Simulation summary

Crystal	System	Method	Remark	Result
a free-standing (-111) film of 6 cation layers cut from monoclinic (P21/c) HfO2	bare, doped with 1 Ti for Hf per 44 Å² cell, dopants in the second cation layer	PBEsol on r2SCAN+rVV10 geometries	not checked against measurements	solution energy (taking up rutile TiO2 and giving off monoclinic HfO2) 0.297 eV per Ti; change on doping in the vacuum-level step (face near the dopants minus far face) 0.04 eV
substrate-free ZrO2 film with a thickness of 6 cation layers, cut parallel to the (001) plane of the polar Pca21 crystal	polar axis c, 1×2 cell, with 2 × (OH⁻ added on the positive face and H⁺ added on the negative face), doped with 1 Ti for Zr per 53 Å² cell, dopants in the outermost cation layer at the polarization's negative face	r2SCAN on r2SCAN+rVV10 geometries	not checked against measurements	solution energy (taking up rutile TiO2 and giving off monoclinic ZrO2) -0.319 eV per Ti
a free-standing (001) film of 6 cation layers cut from polar orthorhombic (Pca21) Hf0.5Zr0.5O2	polar axis c, Hf and Zr in alternate planes, 1×2 cell, with 2 × (OH⁻ added on the positive face and H⁺ added on the negative face), doped with 1 Ti for Hf per 53 Å² cell, dopants in the outermost cation layer at the polarization's negative face	LDA on r2SCAN+rVV10 geometries	not checked against measurements	solution energy (taking up rutile TiO2 and giving off monoclinic HfO2) -0.400 eV per Ti